r2SCAN gives ZnInGa<sub>4</sub> (space group C2/m) a zinc 3d density of states at the Fermi energy per eV per zinc atom of 0.012, an indium 5s density of states at the Fermi energy per eV per indium atom of 0.12, an indium 5p density of states at the Fermi energy per eV per indium atom of 0.25, a gallium 4s density of states at the Fermi energy per eV per gallium atom of 0.092 and a gallium 4p density of states at the Fermi energy per eV per gallium atom of 0.31.
r2SCAN gives ZrWB2 (space group Amm2) a zirconium 4d density of states at the Fermi energy per eV per zirconium atom of 0.27, a tungsten 5d density of states at the Fermi energy per eV per tungsten atom of 0.32 and a boron 2p density of states at the Fermi energy per eV per boron atom of 0.045.
r²SCAN+rVV10 predicts that Na<sub>3</sub>Ce<sub>2</sub>MnSe<sub>6</sub> (space group C2/m) has a cerium 5d density of states at the Fermi energy per eV per cerium atom of 0.006, a cerium 4f density of states at the Fermi energy per eV per cerium atom of 5.56, a manganese 3d density of states at the Fermi energy per eV per manganese atom of 0.004 and a selenium 4p density of states at the Fermi energy per eV per selenium atom of 0.005.
r2SCAN gives Fe<sub>4</sub>Co<sub>3</sub> (space group R-3m) an iron 3d density of states at the Fermi energy per eV per iron atom of 0.34 and a cobalt 3d density of states at the Fermi energy per eV per cobalt atom of 0.43.
r2SCAN predicts that Sr<sub>4</sub>Pt (space group Pm-3m) has a strontium 4d density of states at the Fermi energy per eV per strontium atom of 0.63 and a platinum 5d density of states at the Fermi energy per eV per platinum atom of 0.070.
r2SCAN gives YNiIn<sub>5</sub> (space group P4/mmm) an yttrium 4d density of states at the Fermi energy per eV per yttrium atom of 0.54, a nickel 3d density of states at the Fermi energy per eV per nickel atom of 0.54, an indium 5s density of states at the Fermi energy per eV per indium atom of 0.096 and an indium 5p density of states at the Fermi energy per eV per indium atom of 0.27.
r2SCAN predicts that Ta<sub>5</sub>B<sub>6</sub> (space group Cmmm) has a tantalum 5d density of states at the Fermi energy per eV per tantalum atom of 0.41 and a boron 2p density of states at the Fermi energy per eV per boron atom of 0.062.
r2SCAN gives ScRh<sub>5</sub>Ga<sub>4</sub> (space group P4/mmm) a scandium 3d density of states at the Fermi energy per eV per scandium atom of 0.27, a rhodium 4d density of states at the Fermi energy per eV per rhodium atom of 0.44, a gallium 4s density of states at the Fermi energy per eV per gallium atom of 0.058 and a gallium 4p density of states at the Fermi energy per eV per gallium atom of 0.18.
r2SCAN predicts that NiRh<sub>2</sub>Ir (space group Pmmm) has a nickel 3d density of states at the Fermi energy per eV per nickel atom of 1.09, a rhodium 4d density of states at the Fermi energy per eV per rhodium atom of 1.04 and an iridium 5d density of states at the Fermi energy per eV per iridium atom of 0.99.
r2SCAN gives Ba8Bi10O27 (space group R-3) a barium 5d density of states at the Fermi energy per eV per barium atom of 0.003, a bismuth 6s density of states at the Fermi energy per eV per bismuth atom of 0.073, a bismuth 6p density of states at the Fermi energy per eV per bismuth atom of 0.020 and an oxygen 2p density of states at the Fermi energy per eV per oxygen atom of 0.064.
r2SCAN gives tetragonal MnFeAs a manganese 3d density of states at the Fermi energy per eV per manganese atom of 0.29, an iron 3d density of states at the Fermi energy per eV per iron atom of 0.54, an arsenic 4s density of states at the Fermi energy per eV per arsenic atom of 0.005 and an arsenic 4p density of states at the Fermi energy per eV per arsenic atom of 0.10.
r2SCAN predicts that Sc<sub>4</sub>Si<sub>2</sub>N (space group I4/mmm) has a scandium 3d density of states at the Fermi energy per eV per scandium atom of 1.11, a silicon 3p density of states at the Fermi energy per eV per silicon atom of 0.13 and a nitrogen 2p density of states at the Fermi energy per eV per nitrogen atom of 0.056.
r2SCAN predicts that SrPd<sub>2</sub>Al<sub>10</sub> (space group Cmcm) has a strontium 4d density of states at the Fermi energy per eV per strontium atom of 0.35, a palladium 4d density of states at the Fermi energy per eV per palladium atom of 0.20 and an aluminum 3p density of states at the Fermi energy per eV per aluminum atom of 0.23.
r2SCAN predicts that Ca<sub>2</sub>LaPtO<sub>6</sub> (space group P2<sub>1</sub>/c) has a calcium 3d density of states at the Fermi energy per eV per calcium atom of 0.047, a lanthanum 5d density of states at the Fermi energy per eV per lanthanum atom of 0.033, a lanthanum 4f density of states at the Fermi energy per eV per lanthanum atom of 0.035, a platinum 5d density of states at the Fermi energy per eV per platinum atom of 1.26 and an oxygen 2p density of states at the Fermi energy per eV per oxygen atom of 0.30.
r2SCAN gives AgAu<sub>6</sub>Zn<sub>5</sub> (space group Cmmm) a silver 4d density of states at the Fermi energy per eV per silver atom of 0.042, a gold 5d density of states at the Fermi energy per eV per gold atom of 0.054 and a zinc 3d density of states at the Fermi energy per eV per zinc atom of 0.005.
r2SCAN gives NpCu5Al7 (space group Imm2) a neptunium 6d density of states at the Fermi energy per eV per neptunium atom of 0.42, a neptunium 5f density of states at the Fermi energy per eV per neptunium atom of 0.48, a copper 3d density of states at the Fermi energy per eV per copper atom of 0.062 and an aluminum 3p density of states at the Fermi energy per eV per aluminum atom of 0.18.